DFT results

| formula | space group | system | method | remark | surface energy per unit area [J m-2] |
|---|---|---|---|---|---|
| (110)-oriented rock salt SrO surface | - | film 5.4 angstroms in thickness | DFT (LDA) | doubtful: it includes the strain energy of another functional's geometry | 1.6 |
| Ag2TaNbO6 (silver tantalum niobium oxide) | R-3, no. 148 | (11-20) face, film 5.5 angstroms in thickness | DFT (LDA) | doubtful: it includes the strain energy of another functional's geometry | 1.1 |
| Ba2HfO4 (barium hafnium oxide) | I4/mmm, no. 139 | (001) face, film 6.8 angstroms in thickness | SevenNet-l3i5+D3(BJ) (machine-learned potential) | - | 0.7 |
| MnCo2 intermetallic | P-3m1, no. 164 | (0001) face, film 5.9 angstroms in thickness | DFT-PBE | doubtful: it includes the strain energy of another functional's geometry | 2.1 |
| LiPd | P-6m2 | (11-20) surface, 8.2 Å film | DFT-PBEsol | - | 1.4 |
| (100)-oriented Pd2GeSi surface | Pmn2_1, no. 31 | film 3.5 angstroms in thickness | DFT (LDA) | doubtful: it includes the strain energy of another functional's geometry | 1.4 |
| TaVO5 (tantalum vanadium oxide) | P2_1/m, no. 11 | (010) face, film 3.7 angstroms in thickness | PET-MAD-S 1.6 (machine-learned potential) | - | 0.6 |
| (100)-oriented In2S2Se surface | C2, no. 5 | film 19.8 angstroms in thickness | r2SCAN+D3(BJ) | doubtful: it includes the strain energy of another functional's geometry | 0.5 |